ωB97M-V//ωB97X-D3(BJ) run on e + ReOF₄ → O + ReF₄+ + 2e (dissociative ionization, gas phase) (remark: not checked against measurements) finished: thermochemical threshold energy at 0 K = 15.86 eV
r2SCAN-D4//ωB97X-D3(BJ) run on the gas-phase dissociative electron attachment e⁻ + WCl2Br2 → WCl2Br + Br⁻ (remark: not checked against measurements) finished: thermochemical threshold energy at 0 K = 0.13 eV
LAK on r2SCAN geometries run on amorphous In-Ga oxide (In:Ga = 3:1), O atom (bonded to 2 In and 1 Ga at 1.84 to 2.20 Å), defect-free, quenched sample 3 (remark: such values missed their lab check; a learned potential made the glass) finished: quadrupole coupling C_Q of ¹⁷O = 5.53 MHz
PBEsol on rescaled r2SCAN geometries run on TaAs (tantalum arsenide) (I4₁md, #109), freestanding nanowire (growth direction [100], diameter 1.01 nm), 16-atom Ta₈As₈ repeat unit (remark: partly reconstructed from the ideal cut) finished: density of states at the Fermi level = 0.551 states/(eV atom)
ωB97X-D3(BJ) run on gaseous SiMe3(NHSiMe3)⁺, doublet, cation of: hexamethyldisilazane (HMDS) finished: shortest Si-C distance (center to ligand) = 1.852 Å, longest Si-C distance (center to ligand) = 1.859 Å, Si-N distance (center to ligand) = 1.838 Å, C-Si-C angle (at the central atom) = 114 degrees, smallest C-Si-N angle (at the central atom) = 102 degrees, largest C-Si-N angle (at the central atom) = 106 degrees
r2SCAN+rVV10//rev-vdW-DF2 run on SiI₂CH₂CHCH₂ adsorbed on the (010) surface of NiSi with mixed Ni/Si termination (lattice parameters b < a < c) (remark: the same calculation in rev-vdW-DF2 missed its lab check) finished: formation energy (against CH4(g), SiH4(g), HI(g) and H2(g)) = -1.80 eV
RPBE//rev-vdW-DF2 run on the reaction H2* → 2 H* on Al/Sc-terminated Al3Sc(111) precovered with 13.8 N per nm², 1.16 nm² cell (remark: not checked against measurements; the surface itself rearranges; the layer rearranges into a lower form than its reference; the layer is metastable) finished: reaction energy (each species adsorbed separately) = -1.21 eV
ωB97M-V//ωB97X-D3(BJ) run on gaseous Hf(NMe2)(OMe), name: (dimethylamido)(methoxo)hafnium finished: ground-state spin multiplicity = 1